tetragonal CsRbTe in P4/nmm, tetragonal, substitutional Se on the Te site (SeTe), substituted fraction x = 1/8 by TM -> theoretical maximum gap around the Fermi energy 1.699 eV, theoretical energy gap between occupied and unoccupied states 1.699 eV